Ga₂Pu (space group No. 191), +0.75% (112̄0) biaxial strain by DFT (PBEsol) -> volume 19.3 Å³/atom
PdPt₂La₃Mg₃ (space group No. 189), +0.5% (0001) biaxial strain by DFT (PBEsol) -> volume 22.9 Å³/atom